At the PBEsol ΔSCF on r2SCAN+rVV10 geometries level, an S atom (in F3S; bonded to 3 F, and to Ge of the surface) of reacted SF4 (split into F3S (on Ge) and F (on Si)) on Si0.5Ge0.5(100)-2×1 with 1 ML of H (one on every dimer atom) (coverage 0.82 × 10¹⁴ cm⁻²) (remark: its lab check passed, but had no case like this; one random arrangement of the alloy; other products may be lower; less sure, as electrons probably drifted into a level that the hole pulls down) shows an EB(S 2p3/2) (adsorbate-free surface E_vac = 0, calibrated to one experimental line) of 170.85 eV.

According to r2SCAN ΔSCF on r2SCAN+rVV10 geometries, an S atom (in C2H5S; bonded to C, and to 3 W of the surface) of reacted EtSH (split into C2H5S (on W) and H (on W)) on (110) surface of tungsten with a 2×1 superstructure of oxygen in threefold hollows at half-monolayer coverage (coverage 0.88 × 10¹⁴ cm⁻²) (remark: its lab check passed, but had no case like this; other products may be lower) has a binding energy of the S 2p3/2 photoemission line (zero at the Fermi level, calibrated using one measured line) of 162.48 eV.

According to HSE06 ΔSCF on r2SCAN+rVV10 geometries, an S atom (bonded to H and C, and to Ta of the surface) of intact adsorbed EtSH on amorphous Ta2O5 with 4.7 OH groups/nm² (coverage 0.79 × 10¹⁴ cm⁻²) (remark: its lab check passed, but had no case like this; one small patch, and a learned potential made the glass; the surface is metastable, as it has a lower form) has an EB(S 2p3/2) (adsorbate-free surface E_vac = 0, calibrated to one experimental line) of 168.58 eV.

At the r2SCAN ΔSCF on r2SCAN+rVV10 geometries level, an S atom (in F2S, which has no bond to the surface; bonded to 2 F) of reacted SF4 (split into F2S (with no bond to the surface) and 2 × F (on Si)) on Si(100)-(2×1) with two Cl atoms per dimer, one at each end (coverage 0.85 × 10¹⁴ cm⁻²) (remark: its lab check passed, but had no case like this; other products may be lower; less sure, as electrons probably drifted into a level that the hole pulls down) shows an EB(S 2p3/2) (adsorbate-free surface E_vac = 0, calibrated to one experimental line) of 171.57 eV.